Simulation summary

With r2SCAN+SOC, we obtain for HfTi4C5 (C2/m) a density of electronic states g(E) within roughly 0.2 eV on either side of the Fermi level of 0.131 states/eV per atom.
With optB86b-vdW, we obtain for a (100)-oriented La₂PdRh₂ surface (P4/mbm, #127) (film thickness 11.0 Å) a density of electronic states g(E) within roughly 0.2 eV on either side of the Fermi level of 0.405 states/eV per atom.
Calculations on Co₂FePt (P4mm, #99) with DFT-HSE06 yield a density of electronic states g(E) within roughly 0.2 eV on either side of the Fermi level of 0.435 states/eV per atom, a spin polarisation of the electronic states near the Fermi level of -54.50 % and a max. atomic spin moment m_s of 3.338 μ_B.
With AM05, we obtain for a (112̄0)-oriented CoNi₄Pd surface (P3m1, #156) (film thickness 7.6 Å) a density of electronic states g(E) within roughly 0.2 eV on either side of the Fermi level of 1.562 states/eV per atom, a spin polarisation of the electronic states near the Fermi level of -77.10 % and a max. atomic spin moment m_s of 1.931 μ_B.
With HISS+SOC, we obtain for a (100)-oriented AgAuHf surface (P4/nmm, #129) (film thickness 8.6 Å) a density of electronic states g(E) within roughly 0.2 eV on either side of the Fermi level of 0.462 states/eV per atom.
Calculations on Ag₂Al₂La (I4/mmm, #139) with r2SCAN+D4 yield a density of electronic states g(E) within roughly 0.2 eV on either side of the Fermi level of 0.554 states/eV per atom.
With GAM, we obtain for the (100) surface of Nb7Ru (I4/mmm) (11.4 Å film) (remark: doubtful) a density of electronic states g(E) within roughly 0.2 eV on either side of the Fermi level of 0.933 states/eV per atom.
Calculations on a (0001)-oriented Ag₃InZn₃ surface (P6₃/m, #176) (film thickness 11.6 Å) with HSE12s yield a density of electronic states g(E) within roughly 0.2 eV on either side of the Fermi level of 0.237 states/eV per atom.